## hexagonal lithium borocarbide [P-6m2]
DFT-r2SCAN results
formation energy: -0.49 eV per atom

## trigonal Li2LaS3 [P-3m1]
r²SCAN+SOC results
formation energy: -1.55 eV per atom